First-principles data

alpha-quartz SiO2 (space group P3221), interstitial Cu, net spin 0 μB at charge +1 and 1 μB at charge 0
functional: DFT-r2SCAN
remark: one charge is never the lowest (negative U); one vibration describes it poorly; such barriers missed their lab check, and real ones can be far lower
classical hole-capture energy barrier from the crossing of the configuration-coordinate curves, initial charge 0: 1.59 eV

P21/c Hf0.5Zr0.5O2 with 6.25% of the cations replaced by Ga, charge-balanced by O vacancies at 1.56% site concentration, in-plane lattice fixed to the polar phase's (111) plane at -1% biaxial strain, most stable orientation of this phase, one Hf15Zr15Ga2O63 special quasirandom structure
functional: DFT-r2SCAN
remark: not checked against measurements; the monoclinic phase is strongly distorted
energy referenced to the polar Pca21 film: -9.3 meV per formula unit

clean α-Al2O3(0001), C atom (bonded to 2 F and 2 C; one of 4 alike) of intact adsorbed octafluorocyclobutane, areal coverage of 0.73 per square nanometer
functional: PBEsol ΔSCF on r²SCAN+rVV10 geometries
remark: not checked against measurements; less sure, as electrons probably drifted into a level that the hole pulls down
core-level C 1s binding-energy shift (relative to C bonded to 2 F and 2 C in gaseous C4F8): -0.15 eV

gas-phase dissociation ZrCl4(SMe2) → ZrCl3(SMe2) + Cl
functional: PBE0-D3(BJ)//ωB97X-D3(BJ)
remark: not checked against measurements
0 K bond dissociation energy: 4.66 eV

(0001) surface of GaN with three quarters of the outermost gallium atoms bonded to OH and the remainder to H2O, band of the rock of OH2 bonded to Ga (3 modes per cell), cell area 1.0 nm²
functional: DFT-PBEsol
remark: not checked against measurements; the slab has an unscreened polarization field; rough, from few k-points
absolute IR intensity A per cell (E ∥ surface, both directions summed): 840 km/mol

the third intermediate in the aqueous cleavage of the Si-N bond of Si(NH2)F2-N(SiH3)2 (a cluster model of silicon nitride) by water (helped by H3PO4), 3 further explicit waters, etchant at 1 mol/L, associative path; at this point: adduct
functional: B3LYP-D4/C-PCM
Si–N distance to the leaving group: 1.805 Å

indium-doped GaN, rocksalt phase, doping level 4.17% of cation sites, zero stress, one Ga46In2N48 special quasirandom structure (SQS)
functional: DFT-PBEsol
remark: the same calculation in HSE06 missed its lab check
computed band gap (counting any defect levels): 0.52 eV

Ge(001)-(2×1) with all other surface sites capped by H, reaction CH3* + H* → CH4(g) (recombinative desorption) at the two atoms of one dimer (Ge-CH3 and Ge-H), 2.56 nm² surface cell
functional: HSE06-D3(BJ)//r²SCAN+rVV10
remark: not checked against measurements
E_rxn to fully separated products: 1.05 eV
E_rxn, adsorbed final state, no desorption: 0.85 eV
energy required to desorb the gaseous product: 0.21 eV